Simulation summary

Formula & Space group & Case & Functional & ΔE$_{sub}$ [eV] \\
\hline
Rh$_{6}$NbHf & P$\bar{6}$m2 & point defect $\mathrm{Ru_{Rh}}$ (site 2 of 2), 1 in 18 & r2SCAN+SOC & 0.66 \\